Simulation summary

According to CAM-B3LYP, AgAlSeSO8 (Cm) (remark: doubtful: it includes the strain energy of another functional's geometry) has an excess enthalpy over a mechanical mixture of C2/m AgAlSe₂O₈ and C2/m AgAlS₂O₈ of 8.244 meV per atom.